cesium hydrogen sulfide (CsHS) (space group P4mm) by r2SCAN -> D_calc 3.43 g/cm³, decomposition energy ΔE_d (compound minus competing phases) 18 meV atom⁻¹, E_coh per atom 2.91 eV per atom
Sb2O3 (space group Pccn) by r2SCAN+rVV10 -> G-modulus 29.9 GPa, Young modulus 69 GPa